Calculated properties

According to r2SCAN+rVV10, a free-standing (101) film of 6 cation layers cut from rutile (P42/mnm) TiO2 (2×1 cell, with 1 × (3 O replaced by 2 N) on each face per 50 Å² cell) (remark: not checked against measurements; the k-mesh can miss a band edge) has an electron affinity (EA) based on the bulk conduction band edge, averaged over the top and bottom surfaces of 5.20 eV.
At the r2SCAN+rVV10 level, the 5-cation-layer CeO₂(111) slab (fluorite, Fm-3m) in vacuum (biaxially strained by +2%, no adsorbates) (remark: not checked against measurements; the k-mesh can miss a band edge) shows an electron affinity (EA) based on the bulk conduction band edge, averaged over the top and bottom surfaces of 4.39 eV.
According to HSE06 on r2SCAN+rVV10 geometries, a polar o-phase (Pca21) Hf₀.₅Zr₀.₅O₂ (111) film with 3 layers of metal ions and vacuum on both sides (polarization along the c axis, alternating Hf/Zr layers, per 45 Å² surface cell: 4 adsorbed H₂O per side, 1 H⁺ moved from the positive to the negative side) (remark: not checked against measurements; some molecules are loosely bound and turn easily; sensitive to the arrangement of H; the k-mesh can miss a band edge) has an electron affinity χ of the negatively poled surface, referenced to the bulk conduction band minimum of 0.36 eV.
According to HSE06 on r2SCAN+rVV10 geometries, a polar o-phase (Pca21) ZrO₂ (111) film with 3 layers of metal ions and vacuum on both sides (P ∥ c, 4 H₂O(ads) per face and 1 H⁺ transferred (+ face → − face) per 46 Å² cell) (remark: not checked against measurements; some molecules are loosely bound and turn easily; sensitive to the arrangement of H; the k-mesh can miss a band edge) has an electron affinity χ of the positively poled surface of 1.39 eV and an EA (negative polar face) of 0.66 eV.
According to r2SCAN+rVV10, a polar o-phase (Pca21) HfO₂ (001) film with 2 layers of metal ions and vacuum on both sides (polar axis along c, 2 H₂O adsorbed on each surface per 26 Å² cell) (remark: not checked against measurements; it may have no barrier to the lower form; sensitive to the arrangement of H; only metastable; the k-mesh can miss a band edge) has an E_ea relative to the bulk conduction-band edge (positively polarised face) of 0.48 eV and an electron affinity χ of the negatively poled surface, referenced to the bulk conduction band minimum of 0.87 eV.